Calculated properties

Crystal  Space group  Functional  Remark  Formation energy referenced to the P4mm phases of IrCoCuAl3 and IrNiCuAl3 [meV per atom]
Ir2CoNiCu2Al6  I4mm  LDA  doubtful: it includes the strain energy of another functional's geometry  -0.841